LAK + Landauer transport gives O interstitial at the asymmetric Σ33 (-2 -13 5)/(-3 -3 2) grain boundary in bcc Mo (misorientation angle 33.6°) (MLIP stability rank 47/90 (rank 1 most stable), solute coverage 0.72 atoms/nm²) (remark: the same calculation in r2SCAN missed its lab check on pure metals' clean boundaries) an added area-specific resistance vs. the undoped boundary of 0.050 fΩ m², an area-specific resistance of 0.937 fΩ m², an electron reflection coefficient R (mean), (-2 -13 5) side incidence of 52.6 %, an electron reflection coefficient R (mean), (-3 -3 2) side incidence of 52.1 % and a Landauer conductance per unit area of 0.5589 ×10¹⁵ S/m².